Formula	Case	Method	Remark	log10 of the ZPE-corrected reverse rate constant in s⁻¹ at 125 °C	log10 of the ZPE-corrected reverse rate constant in s⁻¹ at 400 °C
O vacancy near the SiO2/Si0.75Ge0.25(001) interface, Si0.75Ge0.25 coherently strained to Si	2.0 Å into the amorphous SiO2 from interface 1, total charge 0, reaction: Si-Si + H2 → Si-H + H-Si	r2SCAN + transition-state theory with a kT/h prefactor	one path at one site in one model; may include a change elsewhere in the stack; not checked against measurements	-15.6	-3.7